DFT results

crystal & symmetry & theory & result \\
\hline
LaY3Mg6 & P21/m & r2SCAN meta-GGA & La 5d PDOS at E_F (states/eV/La atom) 1.47; La 4f PDOS at E_F (states/eV/La atom) 0.13; Y 4d PDOS at E_F (states/eV/Y atom) 1.31 \\
magnetoplumbite-type PbGa12O19 & - & r2SCAN shifted to the HSE06 gap & refractive index at 589 nm (E ⊥ c) 2.00; refractive index at 589 nm for light polarized along c 1.98 \\
SrCu3As2 & C2/m, monoclinic & r2SCAN meta-GGA & plasma energy ħω_p 3.16 eV; rms Fermi velocity ⟨v_F²⟩^(1/2) 4.99 ×10⁵ m/s; product of resistivity and mean free path 26.0 ×10⁻¹⁶ Ω m²; lowest free-carrier plasma energy 2.00 eV; ω_p,max 3.95 eV; ρλ product along the best axis 17.4 ×10⁻¹⁶ Ω m² \\
La8Sn5Te & I-4, tetragonal & r2SCAN meta-GGA & elastic constant C16 0.2 GPa \\